Crystal; System; Theory; Remark; Decadic logarithm of the reactive sticking coefficient at 300 °C in the absence of blocking by the layer
RuO3* → RuO2* + O* on Ru(0001) already carrying 3.9 × 10¹⁴ C adatoms/cm²; surface cell area 1.02 nm²; harmonic transition-state theory on rev-vdW-DF2; "this method missed its lab check on clean surfaces' barriers; the search may have missed a lower arrangement of the layer; any barrier to entering the layer is left out"; 0.0